DFT results

Formula	Space group	Theory	Magnetization M [Bohr magnetons per atom]
tetragonal Bi₃ScAs₄	P4/mmm	r2SCAN+rVV10	0.00